Computed values

HSE06 hybrid DFT run on Si4O5N2/Si(001), Si atom (bonded to 1 P at 2.29 Å and 3 Si at 2.32 to 2.34 Å; bonded to the added P; 2.3 Å into the Si from the interface) at a Si dangling bond (backed by three Si, a model of the Pb1 centre) with P in place of the Si (charge 0; 0.9 Å into the Si from the interface) in a stack (remark: one small model of the interface) finished: IAO-derived net atomic charge q(Si) in the ground state = 0.02 e
HSE06 hybrid DFT run on Si3N4 on the polar planes of Al0.25Ga0.75N, Si atom (bonded to 4 N at 1.68 to 1.89 Å; 3.3 Å from the defect's centre; 5.0 Å into the amorphous Si3N4 from the interface at the N face (000-1) of Al0.25Ga0.75N) at an N vacancy (charge +3; 3.7 Å into the amorphous Si3N4 from the interface at the N face (000-1) of Al0.25Ga0.75N) in a stack (remark: one small model of the interface; includes a wider rearrangement of the stack; atoms move off their sites; a bond of the stack has broken) finished: IAO-derived net atomic charge q(Si) in the ground state = 1.47 e